First-principles data

We ran GGA-PBE on cubic ordered Sn0.375Si0.625 (space group #215) and found that its bulk modulus is 63 GPa.